Relaxed structures from a DFT study of Mg on Ga's site next to S on P's site in GaP (F-43m)

They can include metastable forms and reference structures, such as a clean host or a free molecule. Learned potentials proposed many of the starting structures, and made any amorphous part.

A periodic cell (Ga127MgP127S), relaxed in HSE06:
256
Lattice="-10.9302 10.9302 10.9302 10.9302 -10.9302 10.9302 10.9302 10.9302 -10.9302" pbc="T T T"
Ga 8.199 10.93 -8.194
P 12.278 6.828 -6.823
P 9.561 9.546 -6.824
P 6.832 12.292 -6.827
Ga 16.391 5.466 -5.465
Ga 8.173 8.162 -5.467
Ga 5.465 10.924 -5.459
Ga 8.199 13.659 -5.465
P 9.522 6.79 -4.156
P 12.295 4.101 -4.098
P 17.757 4.101 -4.097
P 4.1 6.83 -4.099
P 15.02 6.828 -4.081
P 6.833 9.562 -4.098
P 4.098 12.296 -4.098
P 9.561 12.288 -4.081
P 6.833 15.025 -4.097
Ga 8.196 5.463 -2.755
Mg 10.956 8.224 -2.759
Ga 10.927 2.737 -2.73
Ga 13.664 5.44 -2.697
Ga 2.734 5.465 -2.734
Ga 5.47 8.195 -2.73
Ga 2.734 10.929 -2.73
Ga 8.173 10.932 -2.698
Ga 5.451 13.673 -2.73
P 6.832 1.369 -1.367
P 12.296 1.368 -1.365
P 4.101 4.1 -1.367
P 9.565 4.108 -1.368
P 15.05 4.075 -1.363
P 1.368 6.832 -1.367
P 6.84 6.833 -1.368
P 4.1 9.564 -1.365
P 1.366 12.297 -1.365
P 6.807 12.318 -1.363
P 4.089 15.038 -1.365
P 12.353 6.79 -1.325
P 9.523 9.62 -1.326
Ga 10.93 0.002 0
Ga 16.398 -0.001 0.003
Ga 2.733 2.736 -0.006
Ga 8.203 2.74 -0.006
Ga 13.664 2.73 0.005
Ga 5.472 5.471 -0.006
Ga 10.952 5.463 0.001
Ga 16.395 5.46 0.005
Ga 2.734 8.198 0
Ga 8.196 8.22 0.001
Ga 13.664 8.162 0.024
Ga 5.462 10.932 0.005
Ga 10.894 10.932 0.024
Ga 2.731 13.666 0.003
Ga 8.192 13.662 0.005
Ga -0.001 16.395 0.001
P 12.295 -1.366 1.366
P 17.763 -1.369 1.37
P -1.366 1.364 1.366
P 4.103 1.37 1.36
P 9.564 1.368 1.365
P 15.031 1.362 1.37
P 1.368 4.104 1.361
P 6.834 4.102 1.363
P 12.297 4.086 1.379
P -1.367 6.831 1.366
P 4.101 6.832 1.365
P 9.565 6.833 1.357
P 1.366 9.563 1.366
P 6.818 9.565 1.379
P 12.295 9.562 1.364
P 4.094 12.299 1.37
P 1.363 15.031 1.37
P -1.369 17.759 1.368
Ga 10.932 -2.734 2.732
Ga 2.734 0.002 2.713
Ga 8.203 0.001 2.729
Ga 13.662 -0.002 2.735
Ga -0.005 2.746 2.719
Ga 5.47 2.737 2.727
Ga 10.933 2.726 2.739
Ga 16.396 2.73 2.735
Ga -2.733 5.465 2.734
Ga 2.733 5.471 2.729
Ga 8.203 5.471 2.725
Ga 13.664 5.459 2.735
Ga -0.001 8.2 2.732
Ga 5.458 8.201 2.739
Ga 10.927 8.195 2.727
Ga 2.73 10.93 2.735
Ga 8.192 10.932 2.735
Ga -0.003 13.649 2.722
Ga 5.462 13.664 2.735
Ga 2.732 16.397 2.736
Ga 0.001 19.129 2.725
P 6.831 -4.098 4.101
P 4.117 -1.351 4.08
P 9.565 -1.367 4.098
P 15.028 -1.368 4.099
P 1.381 1.385 4.08
P 6.837 1.37 4.094
P 12.296 1.36 4.104
P -1.366 4.098 4.101
P 4.103 4.104 4.094
P 9.564 4.1 4.096
P 15.031 4.095 4.103
P -4.091 6.83 4.108
P 1.366 6.833 4.098
P 6.832 6.832 4.096
P 12.296 6.83 4.097
P -1.368 9.564 4.098
P 4.093 9.564 4.104
P 9.562 9.564 4.097
P 1.365 12.296 4.099
P 6.827 12.299 4.103
P -1.371 15.005 4.077
P 4.094 15.03 4.103
Ga 2.797 -2.771 5.4
Ga -0.039 0.065 5.4
Ga 10.931 -5.461 5.469
Ga 8.202 -2.734 5.463
Ga 13.665 -2.735 5.466
Ga 5.484 0.002 5.463
Ga 10.932 -0.004 5.469
Ga 8.203 2.736 5.464
Ga 13.662 2.73 5.467
Ga 2.734 2.752 5.463
Ga -5.463 5.462 5.466
Ga -0.002 5.47 5.463
Ga 5.468 5.471 5.464
Ga 10.931 5.465 5.463
Ga -2.729 8.199 5.469
Ga 2.728 8.2 5.469
Ga 8.197 8.198 5.462
Ga 13.662 8.195 5.463
Ga -0.003 10.932 5.466
Ga 5.462 10.93 5.467
Ga 10.927 10.929 5.463
Ga -2.739 13.66 5.463
Ga 2.726 13.664 5.471
Ga -0.036 16.371 5.463
S 1.462 -1.27 6.735
P 12.297 -6.831 6.832
P 9.564 -4.098 6.834
P 6.837 -1.367 6.831
P 12.298 -1.369 6.834
P 4.117 1.385 6.816
P 9.565 1.367 6.831
P 1.366 4.104 6.831
P 6.836 4.104 6.829
P 12.295 4.099 6.831
P -6.831 6.83 6.831
P -1.365 6.831 6.834
P 4.099 6.833 6.831
P 9.564 6.832 6.829
P -4.099 9.564 6.832
P 1.363 9.566 6.834
P 6.831 9.563 6.831
P 12.294 9.561 6.829
P -1.368 12.298 6.831
P 4.098 12.296 6.832
P -4.112 15.016 6.83
Ga 10.929 -8.197 8.195
Ga 8.196 -5.465 8.198
Ga 5.472 -2.732 8.196
Ga 10.932 -2.733 8.198
Ga 8.202 0.002 8.199
Ga 2.797 0.065 8.236
Ga 0.001 2.74 8.196
Ga 5.478 2.746 8.202
Ga 10.932 2.733 8.198
Ga -2.733 5.464 8.198
Ga 2.734 5.47 8.199
Ga 8.201 5.469 8.199
Ga 13.658 5.469 8.196
Ga -5.465 8.197 8.195
Ga -0.001 8.2 8.198
Ga 5.465 8.2 8.198
Ga 10.929 8.197 8.195
Ga -2.733 10.932 8.197
Ga 2.731 10.932 8.2
Ga 8.201 10.925 8.196
Ga 5.475 13.649 8.2
Ga -5.472 13.656 8.195
P 12.296 -9.564 9.562
P 9.563 -6.832 9.564
P 6.829 -4.101 9.566
P 4.09 -1.384 9.567
P 9.564 -1.369 9.562
P 1.348 1.358 9.567
P 6.831 1.364 9.563
P -1.369 4.097 9.566
P 4.096 4.098 9.563
P 9.563 4.098 9.564
P -4.1 6.831 9.564
P 1.363 6.831 9.562
P 6.831 6.831 9.564
P 12.293 6.833 9.564
P -6.831 9.564 9.562
P -1.366 9.566 9.563
P 4.099 9.564 9.565
P 9.565 9.561 9.564
P 6.84 12.287 9.565
Ga 8.197 -8.199 10.93
Ga 10.929 -5.461 10.926
Ga 8.196 -2.733 10.93
Ga 5.461 0 10.929
Ga 10.931 -0.005 10.926
Ga 2.732 2.729 10.929
Ga 8.197 2.731 10.93
Ga -5.467 5.465 10.93
Ga -0.001 5.464 10.93
Ga 5.463 5.465 10.93
Ga -8.196 8.196 10.925
Ga -2.729 8.196 10.926
Ga 2.727 8.199 10.926
Ga 8.197 8.197 10.931
Ga -5.462 10.931 10.924
P 6.835 -6.835 12.3
P 4.12 -4.103 12.32
P 6.827 -1.369 12.294
P -1.371 1.388 12.32
P 4.094 1.362 12.295
P 9.562 1.357 12.288
P -4.103 4.103 12.3
P 1.363 4.095 12.294
P 6.828 4.095 12.292
P -6.834 6.832 12.297
P -1.367 6.831 12.297
P 4.089 6.83 12.288
P -9.565 9.564 12.291
P -4.094 9.566 12.291
Ga -5.452 8.193 13.649
Ga 5.475 -2.735 13.676
Ga 2.726 -0.007 13.662
Ga 8.194 -0.001 13.66
Ga -0.003 2.742 13.676
Ga 5.462 2.73 13.661
Ga -2.733 5.465 13.664
Ga 2.731 5.462 13.66
Ga 8.192 5.46 13.663
Ga 5.451 8.195 13.653
P 4.098 -1.368 15.03
P 1.365 1.366 15.03
P 6.827 1.362 15.026
P -1.368 4.107 15.038
P 4.094 4.095 15.026
P 1.366 6.83 15.028
P 6.807 6.827 15.007
Ga 5.462 -0.002 16.395
Ga -2.736 2.735 16.396
Ga 2.73 2.73 16.395
Ga 5.462 5.459 16.393
P -1.368 1.367 17.761
P 4.093 1.361 17.761
Ga 2.728 -0.004 19.125
Ga -0.002 0.002 21.855

A periodic cell (Ga127MgP127S), relaxed in DD-r2SCAN (10.7% exact exchange):
256
Lattice="-10.8878 10.8878 10.8878 10.8878 -10.8878 10.8878 10.8878 10.8878 -10.8878" pbc="T T T"
Ga 8.167 10.888 -8.162
P 12.231 6.802 -6.797
P 9.524 9.509 -6.797
P 6.805 12.245 -6.801
Ga 16.328 5.445 -5.444
Ga 8.141 8.131 -5.447
Ga 5.444 10.882 -5.437
Ga 8.167 13.606 -5.444
P 12.247 4.085 -4.082
P 4.084 6.804 -4.083
P 9.484 6.762 -4.142
P 14.963 6.802 -4.065
P 6.807 9.526 -4.082
P 4.082 12.249 -4.082
P 9.524 12.241 -4.065
Ga 10.885 2.727 -2.719
Ga 2.724 5.444 -2.723
Ga 8.163 5.442 -2.744
Ga 13.612 5.419 -2.687
Ga 5.448 8.164 -2.719
Mg 10.915 8.194 -2.75
Ga 2.724 10.887 -2.719
Ga 8.141 10.891 -2.687
Ga 5.43 13.62 -2.72
P 6.806 1.363 -1.362
P 12.248 1.363 -1.36
P 4.085 4.084 -1.362
P 9.528 4.092 -1.363
P 14.993 4.059 -1.357
P 1.362 6.806 -1.361
P 6.813 6.807 -1.363
P 4.084 9.527 -1.36
P 1.361 12.25 -1.36
P 6.781 12.271 -1.357
P 4.073 14.98 -1.36
P 12.307 6.762 -1.318
P 9.484 9.586 -1.318
Ga 10.888 0.003 0
Ga 16.334 -0.001 0.003
Ga 2.722 2.726 -0.006
Ga 8.172 2.729 -0.006
Ga 13.611 2.719 0.006
Ga 10.91 5.442 0.002
Ga 16.331 5.439 0.005
Ga 5.451 5.45 -0.006
Ga 13.612 8.131 0.025
Ga 2.724 8.167 0
Ga 8.164 8.188 0.002
Ga 5.441 10.89 0.006
Ga 10.853 10.891 0.025
Ga 2.72 13.613 0.003
Ga 8.16 13.61 0.005
Ga -0.001 16.332 0.001
P 12.248 -1.36 1.361
P 17.694 -1.363 1.365
P -1.36 1.359 1.361
P 4.087 1.365 1.355
P 9.527 1.363 1.36
P 14.973 1.357 1.365
P 1.363 4.089 1.355
P 6.807 4.086 1.358
P 12.249 4.07 1.375
P -1.362 6.805 1.361
P 4.085 6.806 1.36
P 9.528 6.807 1.352
P 1.361 9.526 1.361
P 6.791 9.528 1.374
P 12.247 9.526 1.359
P 4.078 12.252 1.365
P 1.358 14.973 1.365
P -1.363 17.691 1.363
Ga 10.889 -2.723 2.721
Ga 2.724 0.002 2.703
Ga 8.171 0.001 2.719
Ga 13.609 -0.002 2.725
Ga -0.005 2.736 2.708
Ga 5.448 2.727 2.717
Ga 10.89 2.715 2.729
Ga 16.333 2.72 2.724
Ga -2.722 5.444 2.723
Ga 2.722 5.45 2.718
Ga 13.611 5.438 2.725
Ga 8.172 5.45 2.715
Ga -0.001 8.168 2.721
Ga 5.437 8.169 2.729
Ga 10.885 8.164 2.717
Ga 2.72 10.888 2.725
Ga 8.16 10.89 2.725
Ga -0.003 13.596 2.712
Ga 5.441 13.611 2.725
Ga 2.722 16.333 2.726
Ga 0.001 19.055 2.715
P 6.804 -4.082 4.085
P 12.249 -4.084 4.082
P 9.528 -1.361 4.083
P 14.969 -1.362 4.083
P 4.102 -1.346 4.063
P 1.375 1.381 4.063
P 6.81 1.365 4.079
P 12.248 1.355 4.089
P -1.36 4.083 4.085
P 4.087 4.089 4.079
P 9.527 4.084 4.081
P 14.973 4.079 4.087
P -4.074 6.804 4.092
P 1.36 6.807 4.082
P 6.806 6.806 4.081
P 12.248 6.804 4.081
P -1.363 9.528 4.082
P 4.077 9.527 4.089
P 9.525 9.527 4.081
P 1.36 12.248 4.083
P 6.801 12.252 4.087
P -1.365 14.947 4.061
P 4.078 14.972 4.087
Ga 10.889 -5.44 5.449
Ga 2.788 -2.761 5.378
Ga 8.17 -2.723 5.442
Ga 13.612 -2.724 5.445
Ga 5.463 0.002 5.442
Ga 10.89 -0.004 5.448
Ga -0.039 0.066 5.378
Ga 2.724 2.741 5.442
Ga 8.171 2.726 5.443
Ga 13.609 2.719 5.446
Ga -5.441 5.441 5.445
Ga -0.001 5.449 5.442
Ga 5.447 5.45 5.443
Ga 10.888 5.444 5.442
Ga -2.718 8.168 5.449
Ga 2.718 8.169 5.448
Ga 8.165 8.167 5.442
Ga 13.609 8.163 5.442
Ga -0.003 10.89 5.445
Ga 5.441 10.888 5.446
Ga 10.885 10.887 5.442
Ga -2.728 13.607 5.442
Ga -0.035 16.307 5.441
Ga 2.715 13.611 5.45
S 1.458 -1.264 6.708
P 6.801 -6.803 6.807
P 12.249 -6.804 6.806
P 9.527 -4.081 6.808
P 6.81 -1.361 6.805
P 12.25 -1.363 6.807
P 4.102 1.381 6.79
P 9.528 1.362 6.805
P -4.081 4.079 6.807
P 1.36 4.089 6.805
P 6.81 4.089 6.803
P 12.248 4.083 6.804
P -6.805 6.804 6.804
P -1.36 6.805 6.808
P 4.083 6.807 6.805
P 9.527 6.806 6.803
P -4.083 9.528 6.806
P 1.358 9.529 6.807
P 6.805 9.526 6.804
P 12.246 9.525 6.803
P 4.082 12.248 6.806
P -1.363 12.251 6.805
P -4.097 14.957 6.804
Ga 10.887 -8.165 8.164
Ga 8.164 -5.444 8.166
Ga 5.451 -2.721 8.165
Ga 10.89 -2.722 8.167
Ga 8.17 0.002 8.167
Ga 2.788 0.066 8.205
Ga 0.001 2.729 8.165
Ga 5.458 2.736 8.171
Ga 10.89 2.723 8.167
Ga -2.722 5.443 8.166
Ga 2.723 5.449 8.167
Ga 8.17 5.448 8.167
Ga 13.605 5.448 8.164
Ga -5.444 8.165 8.164
Ga -0.001 8.168 8.167
Ga 5.444 8.168 8.167
Ga 10.887 8.165 8.164
Ga -2.722 10.89 8.165
Ga 2.721 10.89 8.169
Ga 8.17 10.883 8.164
Ga -5.451 13.603 8.163
Ga 5.454 13.596 8.168
P 12.248 -9.526 9.525
P 9.526 -6.805 9.527
P 6.802 -4.085 9.529
P 4.075 -1.379 9.53
P 9.527 -1.364 9.525
P 1.343 1.353 9.53
P 6.804 1.359 9.526
P -1.363 4.081 9.529
P 4.081 4.083 9.526
P 9.527 4.083 9.528
P -4.084 6.804 9.527
P 1.357 6.805 9.526
P 6.804 6.805 9.528
P 12.245 6.806 9.527
P -6.805 9.527 9.525
P -1.361 9.529 9.526
P 4.083 9.528 9.528
P 9.528 9.524 9.527
P 6.814 12.24 9.528
Ga 8.166 -8.167 10.888
Ga 10.886 -5.44 10.884
Ga 8.164 -2.722 10.888
Ga 5.44 0 10.887
Ga 10.889 -0.005 10.884
Ga 2.722 2.719 10.887
Ga 8.166 2.721 10.888
Ga -5.446 5.444 10.888
Ga -0.001 5.443 10.888
Ga 5.442 5.444 10.888
Ga -8.165 8.165 10.883
Ga -2.718 8.165 10.884
Ga 2.717 8.168 10.884
Ga 8.166 8.166 10.889
Ga -5.441 10.889 10.882
P 6.801 -1.363 12.247
P 4.078 1.357 12.248
P 9.525 1.352 12.24
P 1.358 4.079 12.247
P 6.801 4.08 12.245
P -6.807 6.806 12.249
P -1.361 6.804 12.249
P 4.073 6.804 12.24
P -9.527 9.527 12.243
P -4.078 9.529 12.243
P 6.809 -6.808 12.252
P 4.105 -4.087 12.273
P -1.365 1.383 12.273
P -4.087 4.087 12.252
Ga 5.454 -2.724 13.624
Ga 2.715 -0.006 13.609
Ga 8.163 -0.001 13.607
Ga -0.003 2.732 13.624
Ga 5.441 2.72 13.609
Ga -2.722 5.444 13.611
Ga 2.72 5.441 13.607
Ga 8.16 5.439 13.61
Ga -5.43 8.161 13.596
Ga 5.429 8.164 13.6
P 6.781 6.801 14.949
P 4.082 -1.362 14.972
P 1.36 1.361 14.972
P 6.801 1.357 14.968
P -1.363 4.092 14.98
P 4.078 4.079 14.968
Ga 5.441 -0.002 16.332
Ga -2.725 2.725 16.333
Ga 2.72 2.719 16.332
Ga 5.441 5.438 16.33
P -1.363 1.362 17.692
P 4.077 1.355 17.693
Ga 2.718 -0.004 19.051
Ga -0.001 0.002 21.771

A periodic cell (Ga127MgP127S), relaxed in r2SCAN:
256
Lattice="-10.9039 10.9039 10.9039 10.9039 -10.9039 10.9039 10.9039 10.9039 -10.9039" pbc="T T T"
Ga 8.179 10.904 -8.174
P 12.248 6.812 -6.807
P 9.537 9.523 -6.807
P 6.815 12.263 -6.811
Ga 16.352 5.453 -5.452
Ga 8.152 8.143 -5.455
Ga 8.179 13.626 -5.452
Ga 5.452 10.897 -5.445
P 12.265 4.092 -4.087
P 4.09 6.814 -4.089
P 9.498 6.773 -4.147
P 14.985 6.812 -4.071
P 6.817 9.539 -4.087
P 4.088 12.267 -4.088
P 9.537 12.259 -4.071
Mg 10.933 8.207 -2.755
Ga 10.901 2.731 -2.723
Ga 13.632 5.427 -2.69
Ga 2.728 5.452 -2.727
Ga 8.175 5.45 -2.749
Ga 5.456 8.176 -2.723
Ga 2.728 10.903 -2.723
Ga 8.152 10.907 -2.69
Ga 5.437 13.64 -2.723
P 6.816 1.366 -1.364
P 12.266 1.365 -1.362
P 4.091 4.09 -1.364
P 9.542 4.098 -1.365
P 15.015 4.065 -1.359
P 1.364 6.816 -1.363
P 6.824 6.817 -1.365
P 4.09 9.541 -1.362
P 1.363 12.268 -1.362
P 6.79 12.289 -1.359
P 4.079 15.002 -1.362
P 12.324 6.773 -1.321
P 9.498 9.599 -1.321
Ga 10.904 0.003 0
Ga 16.358 -0.001 0.003
Ga 2.726 2.73 -0.006
Ga 8.184 2.734 -0.006
Ga 13.631 2.723 0.006
Ga 16.355 5.447 0.005
Ga 5.459 5.458 -0.006
Ga 10.926 5.45 0.002
Ga 13.632 8.143 0.025
Ga 2.728 8.179 0
Ga 8.176 8.201 0.002
Ga 5.449 10.906 0.006
Ga 10.868 10.907 0.025
Ga 2.724 13.633 0.003
Ga 8.172 13.63 0.005
Ga -0.001 16.356 0.001
P 12.266 -1.362 1.363
P 17.72 -1.365 1.367
P -1.362 1.361 1.363
P 4.093 1.367 1.357
P 9.541 1.366 1.362
P 14.995 1.359 1.367
P 1.365 4.095 1.357
P 6.818 4.092 1.36
P 12.267 4.076 1.377
P -1.364 6.815 1.363
P 4.091 6.816 1.362
P 9.542 6.817 1.354
P 1.363 9.54 1.363
P 6.801 9.542 1.376
P 12.265 9.539 1.361
P 4.084 12.27 1.367
P 1.36 14.995 1.367
P -1.366 17.717 1.365
Ga 10.906 -2.727 2.725
Ga 2.728 0.002 2.707
Ga 8.183 0.001 2.722
Ga 13.629 -0.002 2.729
Ga -0.005 2.74 2.712
Ga 5.456 2.731 2.721
Ga 10.906 2.719 2.733
Ga 16.357 2.724 2.729
Ga 13.631 5.446 2.729
Ga -2.726 5.452 2.727
Ga 2.726 5.458 2.722
Ga 8.184 5.458 2.718
Ga -0.001 8.18 2.725
Ga 5.445 8.181 2.733
Ga 10.901 8.175 2.721
Ga 2.724 10.904 2.729
Ga 8.172 10.906 2.729
Ga -0.003 13.616 2.716
Ga 5.449 13.631 2.729
Ga 2.726 16.357 2.73
Ga 0.001 19.083 2.719
P 6.814 -4.088 4.091
P 12.267 -4.09 4.088
P 9.542 -1.363 4.088
P 14.992 -1.364 4.089
P 4.109 -1.348 4.069
P 1.377 1.383 4.069
P 6.82 1.367 4.085
P 12.267 1.357 4.095
P -1.362 4.089 4.091
P 4.093 4.095 4.085
P 9.541 4.09 4.087
P 14.995 4.085 4.093
P -4.08 6.814 4.098
P 1.362 6.817 4.088
P 6.816 6.816 4.086
P 12.266 6.814 4.087
P -1.365 9.542 4.088
P 4.083 9.541 4.095
P 9.539 9.541 4.087
P 1.362 12.266 4.089
P 6.811 12.27 4.093
P -1.367 14.969 4.067
P 4.084 14.994 4.093
Ga 2.793 -2.766 5.385
Ga 5.471 0.002 5.45
Ga -0.04 0.067 5.385
Ga 2.728 2.745 5.45
Ga 10.904 5.452 5.45
Ga 8.177 8.179 5.45
Ga 13.629 8.175 5.45
Ga 10.901 10.903 5.45
Ga -0.036 16.331 5.449
Ga 10.905 -5.448 5.457
Ga 8.182 -2.727 5.45
Ga 13.632 -2.729 5.453
Ga 10.906 -0.004 5.456
Ga 8.183 2.73 5.451
Ga 13.63 2.723 5.454
Ga -5.449 5.449 5.453
Ga -0.001 5.457 5.45
Ga 5.455 5.458 5.451
Ga -2.722 8.18 5.457
Ga 2.722 8.181 5.456
Ga -0.003 10.906 5.453
Ga 5.449 10.904 5.454
Ga -2.732 13.627 5.45
Ga 2.719 13.631 5.459
S 1.46 -1.266 6.718
P 6.811 -6.813 6.817
P 12.267 -6.814 6.816
P 9.541 -4.087 6.818
P 6.82 -1.363 6.815
P 12.269 -1.365 6.817
P 4.109 1.383 6.8
P 9.542 1.364 6.815
P -4.087 4.085 6.817
P 1.362 4.095 6.815
P 6.82 4.095 6.813
P 12.266 4.089 6.814
P -6.815 6.814 6.814
P -1.362 6.815 6.818
P 4.089 6.817 6.815
P 9.541 6.816 6.813
P -4.089 9.542 6.816
P 1.36 9.543 6.817
P 6.815 9.54 6.814
P 12.264 9.539 6.813
P -1.364 12.269 6.815
P 4.088 12.266 6.816
P -4.103 14.979 6.814
Ga 10.903 -8.177 8.176
Ga 8.176 -5.452 8.178
Ga 5.459 -2.725 8.177
Ga 10.906 -2.726 8.179
Ga 8.182 0.002 8.179
Ga 2.793 0.067 8.218
Ga 0.001 2.733 8.177
Ga 5.466 2.74 8.183
Ga 10.906 2.727 8.179
Ga -2.726 5.451 8.178
Ga 2.727 5.457 8.179
Ga 8.182 5.456 8.179
Ga 13.625 5.456 8.176
Ga -5.452 8.177 8.176
Ga -0.001 8.18 8.179
Ga 5.452 8.18 8.179
Ga 10.903 8.177 8.176
Ga -2.726 10.906 8.177
Ga 2.725 10.906 8.181
Ga 8.182 10.899 8.176
Ga -5.459 13.623 8.175
Ga 5.462 13.616 8.18
P 12.266 -9.54 9.539
P 9.54 -6.815 9.541
P 6.812 -4.091 9.543
P 4.081 -1.381 9.544
P 9.541 -1.366 9.539
P 1.344 1.356 9.544
P 6.814 1.361 9.54
P -1.366 4.087 9.543
P 4.087 4.089 9.54
P 9.541 4.089 9.542
P -4.09 6.814 9.541
P 1.359 6.815 9.539
P 6.814 6.815 9.541
P 12.263 6.817 9.541
P -6.815 9.541 9.539
P -1.363 9.543 9.54
P 4.089 9.542 9.542
P 9.542 9.538 9.541
P 6.824 12.258 9.542
Ga 8.178 -8.179 10.904
Ga 10.902 -5.448 10.9
Ga 8.176 -2.726 10.904
Ga 5.448 0 10.903
Ga 10.905 -0.005 10.9
Ga 2.726 2.722 10.903
Ga 8.178 2.725 10.904
Ga -5.454 5.452 10.904
Ga -0.001 5.451 10.904
Ga 5.45 5.452 10.904
Ga -8.176 8.177 10.899
Ga -2.722 8.177 10.9
Ga 2.721 8.18 10.9
Ga 8.178 8.178 10.905
Ga -5.449 10.905 10.898
P 6.819 -6.818 12.27
P 4.111 -4.093 12.291
P 6.811 -1.365 12.265
P -1.367 1.385 12.291
P 4.084 1.359 12.266
P 9.539 1.354 12.258
P -4.093 4.093 12.27
P 1.36 4.085 12.265
P 6.811 4.086 12.263
P -6.817 6.816 12.267
P -1.363 6.814 12.267
P 4.079 6.814 12.258
P -9.542 9.541 12.261
P -4.084 9.543 12.261
Ga 5.462 -2.728 13.644
Ga 2.719 -0.006 13.629
Ga 8.175 -0.001 13.627
Ga -0.003 2.737 13.644
Ga 5.449 2.724 13.629
Ga 2.724 5.449 13.627
Ga 8.172 5.447 13.63
Ga -2.726 5.452 13.631
Ga -5.438 8.173 13.616
Ga 5.437 8.176 13.619
P 4.088 -1.364 14.994
P 1.362 1.363 14.994
P 6.811 1.359 14.99
P -1.365 4.098 15.002
P 4.084 4.085 14.99
P 6.79 6.811 14.971
Ga 5.449 -0.002 16.356
Ga -2.729 2.729 16.357
Ga 2.724 2.723 16.356
Ga 5.449 5.446 16.354
P -1.365 1.364 17.718
P 4.083 1.357 17.719
Ga 2.722 -0.004 19.079
Ga -0.001 0.002 21.803
